Crystal  Symmetry  Case  Functional  Remark  Result
pyrochlore Nd₂Sn₂O₇  -  (110) face  r2SCAN  -  surface energy 1.4 J/m2
Sc₂In  P6₃/mmc  (213̄0) face  r2SCAN  -  work function 3.8 eV
NdRh2As  Cmcm  -  r2SCAN  -  volume 19 Å³/atom
RbPrZnSe₃  Cmcm  -  r2SCAN  4f moments left out  net moment 0.0 μB/atom
Sr2NiH5  I4mm  (100) surface  HSE06, as a correction to r²SCAN+rVV10  a learned potential puts a cut that couldn't be used 0.17 J/m² lower  ionisation energy by HSE06 3.61 eV; electron affinity by HSE06 at the most stable face 2.67 eV
Cu3Ir4O12  Im-3  -  r2SCAN  -  energy of formation -0.8 eV/atom
SmTmO₃  Pnma  -  PBEsol  -  PBEsol gap of the bands other than f, at the valence in the Hubbard-I limit 4.6 eV
shandite Rh₃Sn₂S₂  R3̄m  -  r²SCAN+rVV10  the magnetic order is undecided  largest atomic moment 0.14 μB; magnetisation 0.05 T; size of the spin polarisation at Fermi level 5 %; lead of parallel spins over the best other order 3 meV per magnetic atom
MgRh₂Si  Fm3̄m  (210) face  r2SCAN  -  work function 3.8 eV
La₂Cu₃Zn₂  Cmcm  -  r²SCAN+rVV10  -  net moment 0.0 μB/atom
Mg2VO3  P-3m1  (10-12) surface  the study of adsorption in HSE06 (starting from r²SCAN's structures)  -  adsorption energy of H by HSE06 0.02 eV; adsorption energy of H2O by HSE06 -0.55 eV; adsorption energy of H less that of H2O by HSE06 0.58 eV
La₁₁YAu₁₂Bi₁₆  P4̄  -  HSEsol  -  density 11.36 g/cm³; energy above competing phases 2 meV/atom
AgPd2Se4  P2/m  neutral Se vacancy  r²SCAN+rVV10  -  change of the net moment by a vacancy 0.00 μB
CaC2-type BaC₂  -  -  r2SCAN  -  volume 23 Å³/atom
ordered Hf₀.₂₅Zr₀.₇₅O₂  I4̄2m  -  HSE06  -  electronic permittivity 4.67; lowest optical vibration at Γ 72 cm⁻¹; highest vibration at Γ, with the longitudinal shift 750 cm⁻¹
TlTmTe₂  R3̄m  -  PBEsol  -  energy to lift an f electron into the empty bands, in the Hubbard-I limit 6.1 eV